compound; symmetry; case; method; result
Na3BrI2; #9; P1 order with 56% unlike pairs; MACE-MPA-0 (machine-learned potential); formation enthalpy -1.45 eV atom⁻¹
VPO5; P42/mbc; +2% uniaxial strain along [001], other dimensions held; GW (G₀W₀@r²SCAN); calculated min. direct gap 3.828 eV